PBEsol predicts that Pd2Au8InSn (P-1) has a vL (polycrystal) of 3.419 km/s, a speed of sound (shear waves, polycrystal) of 1.275 km/s and a θD^el of 166.9 K. PET-OMat-S (machine-learned potential) gives ZrRhAs (F-43m) a vL (polycrystal) of 5.260 km/s, a speed of sound (shear waves, polycrystal) of 2.659 km/s and a θD^el of 332.9 K. HSE06 gives BaCaMg6La4 (I4/mmm) a vL (polycrystal) of 3.798 km/s, a speed of sound (shear waves, polycrystal) of 2.232 km/s and a θD^el of 229.1 K. PBEsol predicts that TiAgSn (F-43m) (remark: not the ground state) has a vL (polycrystal) of 4.302 km/s, a speed of sound (shear waves, polycrystal) of 1.934 km/s and a θD^el of 236.8 K. PBEsol predicts that Cs2PuBrCl5 (Cm) has a vL (polycrystal) of 2.146 km/s, a speed of sound (shear waves, polycrystal) of 1.145 km/s and a θD^el of 119.5 K. PET-OMat-S (machine-learned potential) predicts that Cs2SrRuO6 (Fm-3m) has a vL (polycrystal) of 4.697 km/s, a speed of sound (shear waves, polycrystal) of 2.610 km/s and a θD^el of 334.6 K. PBEsol gives YScS2 (P4/mmm) a vL (polycrystal) of 6.317 km/s, a speed of sound (shear waves, polycrystal) of 3.440 km/s and a θD^el of 429.0 K. PBEsol gives Sr2Ca4P3At3 (C2/m) a vL (polycrystal) of 3.625 km/s, a speed of sound (shear waves, polycrystal) of 2.101 km/s and a θD^el of 220.1 K. PET-OMat-S (machine-learned potential) gives Mo6Sn2O (Fm-3m) a vL (polycrystal) of 4.897 km/s, a speed of sound (shear waves, polycrystal) of 2.312 km/s and a θD^el of 307.1 K. PBEsol predicts that Ba6Sn2PbGe3 (C2) has a vL (polycrystal) of 3.056 km/s, a speed of sound (shear waves, polycrystal) of 1.711 km/s and a θD^el of 172.9 K. PBEsol predicts that CuAg (Fd-3m) has a vL (polycrystal) of 4.476 km/s, a speed of sound (shear waves, polycrystal) of 2.190 km/s and a θD^el of 302.3 K. EAM (force field) predicts that TiFe4Au (F-43m) has a vL (polycrystal) of 5.495 km/s, a speed of sound (shear waves, polycrystal) of 2.832 km/s and a θD^el of 398.9 K. PBEsol gives Ba5SrSSe3Te2 (Cm) a vL (polycrystal) of 3.665 km/s, a speed of sound (shear waves, polycrystal) of 2.087 km/s and a θD^el of 209.6 K. PBEsol predicts that Y2ScN2 (Cm) has a vL (polycrystal) of 6.063 km/s, a speed of sound (shear waves, polycrystal) of 3.394 km/s and a θD^el of 441.2 K. PBEsol gives CaTiCu2 (P4/mmm) a vL (polycrystal) of 4.901 km/s, a speed of sound (shear waves, polycrystal) of 2.588 km/s and a θD^el of 334.1 K. PBEsol predicts that CsNaLiTaS4 (I-4) has a vL (polycrystal) of 3.200 km/s, a speed of sound (shear waves, polycrystal) of 1.628 km/s and a θD^el of 181.3 K.